DFT results

Sr2Au3Ga (space group Pmm2), neutral gold vacancy (next to 3 Au), periodic cell with 24 atoms by HSE06 hybrid DFT → density of electronic states g(E) within roughly 0.4 eV on either side of the Fermi level 0.450 states/eV per atom